First-principles data

Calculations on Ba2IrRh3Sb4 [P-4m2] with DFT (r2SCAN) yield a formation energy of -0.72 eV/atom.
Calculations on Bi2CSc4 [I4/mmm] with DFT (r2SCAN) yield a shear modulus of 40.6 GPa, a Young's modulus of 103 GPa, a Poisson ratio of 0.27, a density of 6.61 g/cm³, a hydrostatic bulk modulus of 73.8 GPa and a universal anisotropy index of 1.0.
With DFT (r2SCAN), we obtain for Hf2TiZnN [P4/mmm] a unscreened plasma energy of free electrons of 3.24 eV, a least unscreened plasma energy over polarisations of 3.06 eV, a lowest plasmon of 10.42 eV, a sunlight absorbed by an opaque piece of 49 %, a daylight through a 10 nm film of 23 % and a width of hyperbolic range of 0.00 eV.
With DFT (r2SCAN), we obtain for InPd2Zn2 [P4/mbm] a volume of 15.6 Å³/atom.
Calculations on KCN4HO5 [Cc] with r2SCAN shifted to the HSE06 gap yield a refractive index at long wavelengths of 1.70, an electronic permittivity of 2.89, a refractive index at 589 nm of 1.74, a birefringence at long wavelengths of 0.274, a birefringence at 589 nm of 0.291 and a Abbe number of 23.
Calculations on Na2UHfN4 [P2/m] with r2SCAN shifted to the HSE06 gap yield a computed onset above band gap of 0.18 eV, an onset of direct absorption at 10 per μm of 3.09 eV, a direct absorption at 589 nm of 0.00 per μm and an efficiency of an ideal solar cell 0.5 μm thick by direct absorption of 11.1 %.
Calculations on Np2PaS6Tl3 [C2/m] with hybrid DFT (HSE06) yield a computed band gap of 0.00 eV.
Calculations on CoMgMnO4 [P2/m] with r2SCAN+U yield a Neel temperature of 29 K, a mean field temperature of 102 K and a Curie Weiss temperature of 23 K.
Calculations on AlNbZn [Amm2] with DFT (r2SCAN) yield an interband ε2 (0.5 eV) of 51, an interband ε2 (0.75 eV) of 44, an interband ε2 (1 eV) of 39, an interband ε2 (1.25 eV) of 33, an interband ε2 (1.5 eV) of 28 and an interband ε2 (2 eV) of 25.
With r2SCAN shifted to the HSE06 gap, we obtain for C2LiO6Rh [R-3] a refractive index at long wavelengths of 2.01, an electronic permittivity of 4.04, a refractive index at 589 nm of 2.07, a birefringence at long wavelengths of 0.348, a birefringence at 589 nm of 0.392 and a Abbe number of 21.
With DFT (r2SCAN), we obtain for Cu2OSeSr [Cmcm] a colour CIELAB (L*) of 62, a colour CIELAB (a*) of -3, a colour CIELAB (b*) of -1 and a colour CIELAB (C*) of 4.
Calculations on AgScSe3Sr [Pnma] with DFT (r2SCAN) yield a distance to the next valence band of 0.02 eV.
With DFT (r2SCAN), we obtain for Ba5HP3 [P6_3/mcm] a r2SCAN gap without the coupling of 0.99 eV.
With r2SCAN+rVV10, we obtain for C11H13ClN2O2 [P21] a hole mass (along b) of 2.2 m_e.
Calculations on Cr2MoO6V [R3] with r2SCAN+U yield an electron density of states mass of 14 m_e, an effective density of conduction states at 300 K of 1.3e+21 per cm³, a distance to the next conduction band of its spin of 1.25 eV, a distance to the conduction bottom of the other spin of 0.42 eV, a hole mass of 6.3 m_e and a hole density of states mass of 12 m_e.
With DFT (r2SCAN), we obtain for AlSc2 [P6_3/mmc] a magnetic moment of 0.26 μB/atom.
Calculations on Au3Ca2Sn4Zn [P-4m2] with DFT (r2SCAN) yield a wavelength (dip in reflectance) of 620 nm and a reflectance (dip in reflectance) of 52 %.
Calculations on C17H16O3S [P-1] with r2SCAN+rVV10 yield a volume of 9.1 Å³/atom.
Calculations on GaS8Ti5 [Cm] with DFT (r2SCAN) yield a plasma frequency of 1.28 eV, a rms Fermi velocity of 1.75 ×10⁵ m/s, a resistivity times mean free path of 56.0 ×10⁻¹⁶ Ω m², a lowest plasma frequency of 0.79 eV, a highest plasma frequency of 1.73 eV and a resistivity times mean free path along best axis of 32.8 ×10⁻¹⁶ Ω m².
With DFT (r2SCAN), we obtain for AuPdScZn [F-43m] a colour CIELAB (L*) of 74, a colour CIELAB (a*) of 26, a colour CIELAB (b*) of 14 and a colour CIELAB (C*) of 30.
Calculations on La2Zr2O7 [Fd-3m] with hybrid DFT (HSE06) yield a computed least direct gap of 5.60 eV and a computed band gap with spin-orbit coupling of 5.57 eV.
Calculations on LaMgRuIn3 [Pmma] with DFT (r2SCAN) yield an absorption of a small sphere in water (400 to 700 nm) of 14 μm²/μm³ and an absorption of a small sphere in water (700 to 1350 nm) of 5.0 μm²/μm³.
With DFT (r2SCAN), we obtain for Au4Cu3 [C2/m] a reflectance (450 nm) of 53 %, a reflectance (550 nm) of 64 %, a reflectance (633 nm) of 72 % and a reflectance (650 nm) of 73 %.
With DFT (r2SCAN), we obtain for AsCdGaS [R3m] a mean Bader charge (Cd) of 0.82 e, a mean Bader charge (Ga) of 0.89 e, a mean Bader charge (As) of -0.76 e and a mean Bader charge (S) of -0.95 e.